{"compound": "β-Fe2PO5", "system": "+1% [110] uniaxial strain", "method": "PET-OMat-S (machine-learned potential)", "E_strained − E_unstrained [meV per atom]": 0.631, "uniaxial tensile stress (negative in compression) [GPa]": 1.734}
{"compound": "monoclinic NbW3S7Se", "space_group": "Pm", "system": "(001) in-plane biaxial strain of -2%", "method": "DFT-LDA", "V/N [Å^3/atom]": 16.9}
{"compound": "hexagonal PtSi", "space_group": "P6_3/mmc", "method": "DFT (PBE)", "B0 [GPa]": 181}
{"compound": "tetragonal PbTiO3", "system": "-1.5% [110] uniaxial strain", "method": "GLLB-SC", "calculated minimum direct energy gap [eV]": 4.147}
{"compound": "tetragonal HgBr", "space_group": "I4/mmm", "method": "rev-vdW-DF2", "orientationally averaged effective hole mass (harmonic average) [m_e]": 0.656}
{"compound": "LiSbSe2", "space_group": "I41/amd", "system": "-0.75% biaxial strain in the (100) plane", "method": "DFT (PBE)", "V/N [Å^3/atom]": 23.8}
{"compound": "C11Si", "space_group": "Cm", "method": "PET-OMat-S (machine-learned potential)", "lowest zone-center optical phonon frequency (negative if imaginary) [cm^-1]": 306.0}
{"compound": "monoclinic W3MoTeSe7", "space_group": "Pm", "system": "(001) in-plane biaxial strain of +1.5%", "method": "MACE-MPA-0+D3(BJ) (machine-learned potential)", "V/N [Å^3/atom]": 21.6}
{"compound": "AlNbO4", "space_group": "Cmmm", "method": "r2SCAN meta-GGA", "orientationally averaged effective hole mass (harmonic average) [m_e]": 1.679}
{"compound": "cubic LiH", "space_group": "Fm-3m", "system": "(001) in-plane biaxial strain of +2%", "method": "DFT (PBEsol)", "E_strained − E_unstrained [meV per atom]": 1.335, "mean in-plane stress σ∥ (positive = tensile) [GPa]": 1.804}
{"compound": "NiAl", "space_group": "R-3m", "method": "DFT (PBEsol)", "lowest zone-center optical phonon frequency (negative if imaginary) [cm^-1]": 199.2}
{"compound": "ZrTiGe2", "space_group": "P-6m2", "system": "started as P3m1", "method": "vdW-DF-cx", "mean density of states in a window of roughly ±0.2 eV centred on EF [states/eV per atom]": 0.227, "ΔE relative to P-6m2 [meV per atom]": 0.31}